Simulation summary

Crystal; Space group; System; Theory; Remark; Change in rigid work of separation per Cu atom relative to the pure crystal [eV]; Critical stress σ_c for rigid cleavage, estimated at the r²SCAN peak-stress opening [GPa]; Relative change in cohesive strength vs. the pure crystal (estimated at the r2SCAN peak-stress separation) [%]
Rh; Fm-3m, #225; (111) cleavage with Cu replacing Rh atoms at the fracture plane, copper sheet concentration 4.0/nm², equivalent to 1 in every 4 primitive planar cells, neutral supercell, split at an interlayer distance of 2.19 Å; RPBE on rescaled r2SCAN geometries; "not checked against measurements; may be of another magnetic state"; -0.32; 27.6; -7.3